DFT results

Formula, Symmetry, Case, Theory, Remark, Result
ZrV2S5, P-1, -, r2SCAN+rVV10, the magnetic order is undecided, magnetic moment 0.42 μB per atom
ScIrO4, P21/c, -, r²SCAN, -, magnetic moment 0.00 μB per atom
Fe2SBr2, Cmcm, -, r2SCAN+rVV10, -, formation energy -0.61 eV per atom
MgScV2MoN5, P63mc, (10-16) slab, GGA-PBEsol, -, surface energy 2.10 J/m²
Fe9Co4, I4/m, (310) surface, r²SCAN, -, surface energy 2.77 J/m²
CrTa17N9, Cm, -, r²SCAN, -, bulk modulus 287 GPa
BiSc2Se5, P-1, -, r2SCAN+rVV10, -, density 5.54 g/cm³; energy above competing phases 46 meV/atom; cohesive energy 4.39 eV/atom
V4Pd3Cu, C222, "double counting: fixed, bands: pbesol, kelvin: 600", "PBEsol+DMFT at 600 K with a fixed double counting, paramagnetic", -, "paramagnet's gap by DMFT 0.0 eV; mass enhancement by DMFT 2.39; electronic heat capacity coefficient γ by DMFT, per formula unit 114.4 mJ/(mol K²); paramagnet's largest lasting local moment along one axis by DMFT 1.51 μB; largest instantaneous local moment along one axis by DMFT 2.38 μB"
Hf5Fe2Cu, P3m1, -, r²SCAN, the magnetic order is undecided, magnetic moment 0.43 μB per atom
LiBa4GaSb4, I222, -, HSE06 with spin-orbit coupling, -, excess of the least direct gap over the band gap by HSE06 with spin-orbit coupling 0.18 eV; narrowing of HSE06's band gap by spin-orbit coupling 0.23 eV
Cs5Pt4In, I-4, -, r²SCAN, -, volume 38.8 Å³ per atom
NaFeI4, I-4, -, r2SCAN+U+rVV10, -, formation energy -0.60 eV per atom